First-principles data

At the G0W0@r2SCAN level, Sr7PbTa16O48 [Cm] (start: r²SCAN, carriers: holes) shows a G₀W₀ quasiparticle hole mass in the direction of smallest mass of 12.89 m_e, an assured DOS mass md* for holes from G₀W₀ of 9.33 m_e, a G0W0 Fermi surface complexity factor for holes of 0.3 and an assured hole complexity factor (G0W0) of 0.3.